{"compound": "cubic zinc sulfide (110) with a PtSn2 (110) overlayer", "method": "r2SCAN+rVV10", "shortest nearest-neighbor distance across the interface [Å]": 2.59, "interface dipole Δ [eV]": -0.58}
{"compound": "rhombohedral copper aluminum oxide (01-12) with a hexagonal niobium nitride (10-10) overlayer", "method": "r2SCAN+rVV10", "shortest nearest-neighbor distance across the interface [Å]": 2.00, "interface dipole Δ [eV]": 0.70}
{"compound": "silver aluminum telluride (101) with a zinc (0001) overlayer", "method": "r2SCAN+rVV10", "shortest nearest-neighbor distance across the interface [Å]": 2.58, "interface dipole Δ [eV]": -0.31}
{"compound": "gadolinium aluminate (001) with a NbPd3 (112) overlayer", "method": "r2SCAN+rVV10", "shortest nearest-neighbor distance across the interface [Å]": 1.98, "interface dipole Δ [eV]": 1.34}
{"compound": "tetragonal barium titanate (100) with an iridium oxide (110) overlayer", "method": "r2SCAN+rVV10", "shortest nearest-neighbor distance across the interface [Å]": 1.91, "interface dipole Δ [eV]": 0.60}
{"compound": "AlGaN2 (100) [wurtzite (11-20)] with a BaAg5 (11-21) overlayer", "method": "r2SCAN+rVV10", "shortest nearest-neighbor distance across the interface [Å]": 2.23, "interface dipole Δ [eV]": -1.24}
{"compound": "manganese(II) oxide (100) with a titanium nitride (100) overlayer", "method": "r2SCAN+rVV10", "shortest nearest-neighbor distance across the interface [Å]": 2.12, "interface dipole Δ [eV]": 0.28}
{"compound": "lanthanum oxyorthosilicate (10-1) with a LaMg2 (110) overlayer", "method": "r2SCAN+rVV10", "shortest nearest-neighbor distance across the interface [Å]": 2.03, "interface dipole Δ [eV]": 1.00}
{"compound": "sodium azide (01-12) with a hafnium ditelluride (0001) overlayer", "method": "r2SCAN+rVV10", "shortest nearest-neighbor distance across the interface [Å]": 3.31, "interface dipole Δ [eV]": 0.01}
{"compound": "TlErS2 (0001) with an iron (111) overlayer", "method": "r2SCAN+rVV10", "shortest nearest-neighbor distance across the interface [Å]": 2.57, "interface dipole Δ [eV]": 1.01}
{"compound": "lanthanum yttrium oxide (100) with a Hf3AlN (001) overlayer", "method": "r2SCAN+rVV10", "shortest nearest-neighbor distance across the interface [Å]": 1.97, "interface dipole Δ [eV]": 1.80}
{"compound": "strontium metavanadate (001) with a pentatungsten trisilicide (110) overlayer", "method": "r2SCAN+rVV10", "shortest nearest-neighbor distance across the interface [Å]": 1.74, "interface dipole Δ [eV]": 0.00}
{"compound": "Cmcm TiSi2(001) on I-42d CdSiAs2(110)", "method": "r2SCAN+rVV10", "shortest nearest-neighbor distance across the interface [Å]": 2.30, "interface dipole Δ [eV]": 0.08}
{"compound": "cesium fluoride (100) with a zirconium dihydride (101) overlayer", "method": "r2SCAN+rVV10", "shortest nearest-neighbor distance across the interface [Å]": 2.22, "interface dipole Δ [eV]": 3.63}
{"compound": "hexagonal gallium nitride (10-10) with a titanium carbide (100) overlayer", "method": "r2SCAN+rVV10", "shortest nearest-neighbor distance across the interface [Å]": 1.55, "interface dipole Δ [eV]": 0.19}
{"compound": "triclinic HZO (001) [baddeleyite (001)] with a Nb2AlC (0001) overlayer", "method": "r2SCAN+rVV10", "shortest nearest-neighbor distance across the interface [Å]": 2.00, "interface dipole Δ [eV]": 0.81}
{"compound": "rhombohedral alumina (0001) with a Co2MnSi (111) overlayer", "method": "r2SCAN+rVV10", "shortest nearest-neighbor distance across the interface [Å]": 2.17, "interface dipole Δ [eV]": 1.52}
{"compound": "ceria (111) with a hafnium dihydride (101) overlayer", "method": "r2SCAN+rVV10", "shortest nearest-neighbor distance across the interface [Å]": 2.04, "interface dipole Δ [eV]": -0.65}
{"compound": "titanium dioxide (100) [P4_2/mnm] with a nickel disilicide (110) overlayer", "method": "r2SCAN+rVV10", "shortest nearest-neighbor distance across the interface [Å]": 1.69, "interface dipole Δ [eV]": -0.75}
{"compound": "P213 RhSi(100) on R-3m AgScO2(01-12)", "method": "r2SCAN+rVV10", "shortest nearest-neighbor distance across the interface [Å]": 1.74, "interface dipole Δ [eV]": 0.87}
{"compound": "RuAl2 (001) with a Cu3Sn (100) overlayer", "method": "r2SCAN+rVV10", "shortest nearest-neighbor distance across the interface [Å]": 2.54, "interface dipole Δ [eV]": 0.16}
{"compound": "Pm-3m HfRu(100) on Pnma SrV2O6(100)", "method": "r2SCAN+rVV10", "shortest nearest-neighbor distance across the interface [Å]": 1.96, "interface dipole Δ [eV]": -1.68}
{"compound": "Ba2ZnN2 (101) with a tantalum triselenide (10-1) overlayer", "method": "r2SCAN+rVV10", "shortest nearest-neighbor distance across the interface [Å]": 3.28, "interface dipole Δ [eV]": 3.68}
{"compound": "Im-3m K(110) on Fddd Sc2Se3(001)", "method": "r2SCAN+rVV10", "shortest nearest-neighbor distance across the interface [Å]": 3.17, "interface dipole Δ [eV]": -1.99}